compound & symmetry & system & method & remark & result & experiment \\
\hline
monoclinic Pt$_{3}$S$_{2}$Se$_{4}$ & No. 12 & biaxially strained by -2.4% in the (001) plane, cell otherwise fixed & PET-MAD-S 1.6+D3(BJ) (machine-learned potential) & doubtful: it relaxed to a cell whose proportions differ from the given one's by over 8% & lowest Γ-point phonon frequency excluding acoustic modes (imaginary reported as negative) 86.67 cm⁻¹ & - \\
rhombohedral ordered ZnS$_{0.4}$Se$_{0.4}$Te$_{0.2}$ & No. 160 & - & PET-MAD-S 1.6 (machine-learned potential) & - & lowest Γ-point phonon frequency excluding acoustic modes (imaginary reported as negative) 36.90 cm⁻¹ & - \\
tetragonal AlNbO$_{4}$ (aluminum niobium oxide) & No. 115 & - & MACE-MPA-0 (machine-learned potential) & - & lowest Γ-point phonon frequency excluding acoustic modes (imaginary reported as negative) 31.62 cm⁻¹ & - \\
tetragonal InLiO (indium lithium oxide) & No. 123 & (001) plane strained biaxially by -2.25% & SevenNet-l3i5 (machine-learned potential) & - & lowest Γ-point phonon frequency excluding acoustic modes (imaginary reported as negative) 124.9 cm⁻¹ & - \\
trigonal intermetallic AuCuSnBi & No. 156 & (11$\bar{2}$0) plane strained biaxially by +2% & SevenNet-l3i5 (machine-learned potential) & - & lowest Γ-point phonon frequency excluding acoustic modes (imaginary reported as negative) 47.85 cm⁻¹ & - \\
Cs2CuInI6 & Fm-3m & at 2 GPa & r2SCAN & - & lowest Γ-point phonon frequency excluding acoustic modes (imaginary reported as negative) -44.46 cm⁻¹ & - \\
monoclinic intermetallic Ti$_{2}$MoFe & No. 10 & - & MACE-MPA-0 (machine-learned potential) & - & lowest Γ-point phonon frequency excluding acoustic modes (imaginary reported as negative) 148.4 cm⁻¹ & - \\
rhombohedral ordered In$_{0.6}$Ga$_{0.2}$Sc$_{0.2}$N & No. 160 & - & PET-OMat-S (machine-learned potential) & - & lowest Γ-point phonon frequency excluding acoustic modes (imaginary reported as negative) 55.93 cm⁻¹ & - \\
orthorhombic ordered InP$_{0.25}$As$_{0.5}$Sb$_{0.25}$ & No. 25 & - & PBEsol & - & lowest Γ-point phonon frequency excluding acoustic modes (imaginary reported as negative) 38.24 cm⁻¹ & - \\
AlGa2N3 & Imm2 & - & MACE-MPA-0+D3(BJ) (machine-learned potential) & - & lowest Γ-point phonon frequency excluding acoustic modes (imaginary reported as negative) 160.1 cm⁻¹ & - \\
wurtzite AlAs & P63mc & - & GFN1-xTB (tight binding) & - & lowest Γ-point phonon frequency excluding acoustic modes (imaginary reported as negative) 38.27 cm⁻¹ & - \\
rhombohedral Ni$_{2}$HfSnO$_{6}$ (nickel hafnium tin oxide) & No. 146 & - & PET-OMat-S (machine-learned potential) & - & lowest Γ-point phonon frequency excluding acoustic modes (imaginary reported as negative) 126.3 cm⁻¹ & - \\
orthorhombic intermetallic Au$_{3}$Pb & No. 59 & - & PET-MAD-S 1.6 (machine-learned potential) & - & lowest Γ-point phonon frequency excluding acoustic modes (imaginary reported as negative) 16.89 cm⁻¹ & - \\
Pr2SnAu2 & P4/mbm & - & PET-OMat-S (machine-learned potential) & - & lowest Γ-point phonon frequency excluding acoustic modes (imaginary reported as negative) 41.44 cm⁻¹ & - \\
orthorhombic NbWO$_{4}$ (niobium tungsten oxide) & No. 65 & - & PET-OMAD-S (machine-learned potential) & - & lowest Γ-point phonon frequency excluding acoustic modes (imaginary reported as negative) 131.1 cm⁻¹ & - \\
cubic In$_{6}$NI$_{3}$ & No. 225 & - & PET-MAD-S 1.6 (machine-learned potential) & - & lowest Γ-point phonon frequency excluding acoustic modes (imaginary reported as negative) -151.5 cm⁻¹ & - \\
B2AsSb & P3m1 & - & PBEsol & - & lowest Γ-point phonon frequency excluding acoustic modes (imaginary reported as negative) 104.7 cm⁻¹ & - \\
trigonal In$_{3}$PAsSb & No. 156 & - & LDA & - & lowest Γ-point phonon frequency excluding acoustic modes (imaginary reported as negative) 31.94 cm⁻¹ & - \\
tetragonal intermetallic BaHfAu$_{4}$Al$_{4}$ & No. 99 & - & PET-OMat-S (machine-learned potential) & - & lowest Γ-point phonon frequency excluding acoustic modes (imaginary reported as negative) 32.19 cm⁻¹ & - \\
AlInN2 & Cm & +0.75% biaxial strain in the (001) plane & r2SCAN & - & lowest Γ-point phonon frequency excluding acoustic modes (imaginary reported as negative) 98.07 cm⁻¹; ⟨ε$_{∞}$⟩ 5.589; zero-frequency electronic refractive index (directional average) 2.364 & - \\
orthorhombic ordered MoZr$_{0.5}$Ti$_{0.5}$N$_{2}$ & No. 25 & - & PET-OMat-S (machine-learned potential) & - & lowest Γ-point phonon frequency excluding acoustic modes (imaginary reported as negative) -162.0 cm⁻¹ & - \\
trigonal CdMgPI & No. 156 & (0001) plane strained biaxially by +1% & PBEsol+D3(BJ) & - & lowest Γ-point phonon frequency excluding acoustic modes (imaginary reported as negative) 30.75 cm⁻¹ & - \\
trigonal ordered HgS$_{0.5}$Se$_{0.5}$ & No. 156 & (0001) plane strained biaxially by -2.4% & PET-MAD-S 1.6 (machine-learned potential) & - & lowest Γ-point phonon frequency excluding acoustic modes (imaginary reported as negative) 19.73 cm⁻¹ & - \\
Sc3InN4 & P4/mmm & - & r2SCAN & - & lowest Γ-point phonon frequency excluding acoustic modes (imaginary reported as negative) 126.6 cm⁻¹ & - \\
hafnon (HfSiO$_{4}$) & - & +4.5% shear, axes [110] and [001] & PBEsol & - & lowest Γ-point phonon frequency excluding acoustic modes (imaginary reported as negative) 133.8 cm⁻¹; ⟨ε$_{∞}$⟩ 3.974; zero-frequency electronic refractive index (directional average) 1.993 & unstrained HfSiO4 (phase not stated): electronic permittivity 3.8 \\
rhombohedral Be$_{4}$CdS$_{4}$Te & No. 160 & - & MACE-MPA-0 (machine-learned potential) & - & lowest Γ-point phonon frequency excluding acoustic modes (imaginary reported as negative) 42.04 cm⁻¹ & - \\
cubic Cs$_{2}$SnBr$_{6}$ (cesium tin bromide) & No. 225 & - & PET-MAD-S 1.6 (machine-learned potential) & - & lowest Γ-point phonon frequency excluding acoustic modes (imaginary reported as negative) 30.48 cm⁻¹ & - \\
orthorhombic Ge$_{7}$C & No. 31 & - & GFN1-xTB (tight binding) & - & lowest Γ-point phonon frequency excluding acoustic modes (imaginary reported as negative) -104.3 cm⁻¹ & - \\
cubic Sn$_{3}$N$_{4}$ (tin nitride) & No. 220 & - & PBEsol & - & lowest Γ-point phonon frequency excluding acoustic modes (imaginary reported as negative) 67.18 cm⁻¹ & - \\
trigonal AgAlS$_{2}$ (silver aluminum sulfide) & No. 156 & uniaxial [1$\bar{1}$00] strain of +2% & PBEsol & - & lowest Γ-point phonon frequency excluding acoustic modes (imaginary reported as negative) 44.36 cm⁻¹; ⟨ε$_{∞}$⟩ 8.043; zero-frequency electronic refractive index (directional average) 2.836 & unstrained AgAlS2 (chalcopyrite, I-42d): refractive index 2.3 \\
orthorhombic ordered Rb$_{0.5}$K$_{0.5}$AlBr$_{4}$ & No. 65 & - & rVV10 & - & lowest Γ-point phonon frequency excluding acoustic modes (imaginary reported as negative) -44.77 cm⁻¹ & - \\
trigonal InBNAs & No. 156 & - & PET-OMat-S (machine-learned potential) & - & lowest Γ-point phonon frequency excluding acoustic modes (imaginary reported as negative) 77.92 cm⁻¹ & - \\